[N12] Ru-Co-Cu-Al compound Ru6CoCuAl8 (P4/mmm), neutral antisite cobalt on the ruthenium sublattice (site 3 of 4), supercell size: 32 atoms: D(E) averaged from about 0.4 eV below to about 0.4 eV above E_F = 0.575 states/eV per atom
[GGA-PBEsol] double perovskite barium dysprosium niobate, antimony-on-niobium substitution, 1 out of 4 (remark: doubtful: the cells may be in different spin or electronic states, so their differences needn't come from the stated change): D(E) averaged from about 0.4 eV below to about 0.4 eV above E_F = 0.541 states/eV per atom, maximum local spin moment = 4.835 μB